Simulation summary

Task: estimate the transition-state theory on r2SCAN+rVV10 result for the reaction O-[C3H9Si]* + Al(iBu)3 → O-Al(iBu)2* + [C3H9Si]iBu (Al(iBu)3 = triisobutylaluminium) at a full inhibitor layer of (dimethylamino)trimethylsilane (bound by SiMe3(NMe2) + H* → SiC3H9* + C2H7N; 0.7 per nm²) on methylated amorphous SiO2 with 2.8 Si-CH3/nm² and 1.4 OH/nm² (model of SiOCH) (1.45 nm² cell, gas at 10 Pa) (remark: not checked against measurements; one patch of a glass that a learned potential made; the slab may have a lower form; with estimated vibrations).
Answer: log₁₀ of the net reaction rate per surface site (s⁻¹) at 150 °C, side reactions ignored -16.3, log₁₀ of the net reaction rate per surface site (s⁻¹) at 250 °C, side reactions ignored -14.0 and log₁₀ of the net reaction rate per surface site (s⁻¹) at 350 °C, side reactions ignored -12.3

Q: What does HSE06-D3(BJ)//r2SCAN+rVV10 give for the reaction O-H* + Hf(NMe2)4 → O-Hf(NMe2)3* + HNMe2 (Hf(NMe2)4 = tetrakis(dimethylamido)hafnium) at a full inhibitor layer of imidazole (bound by imidazole + OH* → C3H3N2* + H2O; 3.3 per nm²), less one molecule per cell, on a-HfO2 (6.7 OH/nm²) (1.19 nm² cell) (remark: not checked against measurements; from a constrained structure, not a true saddle; one patch of a glass that a learned potential made)?
A: The transition-state energy relative to the separated reactants is -1.25 eV, the activation energy from the adsorbed state is 0.23 eV and the ΔETS, inhibited minus uninhibited surface, each at its best site is 0.80 eV.

Task: estimate the optB88-vdW//r2SCAN+rVV10 result for the reaction Hf(MeCp)2Me(OMe) → C14H19HfO* + H* (by C-H scission; Hf(MeCp)2Me(OMe) = methoxo(methyl)bis(methylcyclopentadienyl)hafnium) on Ru(0001), with a full layer of H in fcc hollows (1.01 nm² cell) (remark: r2SCAN+rVV10 missed its lab check on barriers; crowded by its periodic images).
Answer: activation energy from the adsorbed state 1.70 eV

Task: estimate the transition-state theory on r2SCAN+rVV10 result for bis(ethylcyclopentadienyl)ruthenium adsorbed on a full inhibitor layer of (dimethylamino)trimethylsilane (bound by SiMe3(NMe2) → SiC3H9* + C2H6N*; 1.2 per nm²), less one molecule per cell, on O-precovered W(110) (θ = 0.5 ML, threefold hollows, 2×1 structure) (1.70 nm² cell) (remark: not checked against measurements; with estimated vibrations).
Answer: activation energy for molecular desorption from the Arrhenius equation at 250 °C 1.04 eV, log10 of the attempt frequency for molecular desorption in s⁻¹ at 250 °C 18.2, log10 of the molecular desorption rate constant in s⁻¹ at 150 °C 5.8, log10 of the molecular desorption rate constant in s⁻¹ at 250 °C 8.2 and log10 of the molecular desorption rate constant in s⁻¹ at 350 °C 9.8

Task: estimate the r2SCAN+rVV10 result for the reaction Si(OH)(OtBu)3 → C12H27O4Si* + H* (by C-H scission; Si(OH)(OtBu)3 = tris(tert-butoxy)(hydroxy)silane) on pristine Cu(111) (1.48 nm² cell) (remark: not checked against measurements).
Answer: ΔE, separated reactants → adsorbed products, annealed surface -0.69 eV

Q: What does rev-vdW-DF2//r2SCAN+rVV10 give for (1,3-cyclohexadiene)(p-cymene)ruthenium adsorbed on bare TiN(100) surface (1.16 nm² cell) (remark: not checked against measurements; crowded by its periodic images; the adsorbed molecule has a nearly broken bond)?
A: The energy of molecular adsorption, with negative values meaning bound is -1.16 eV.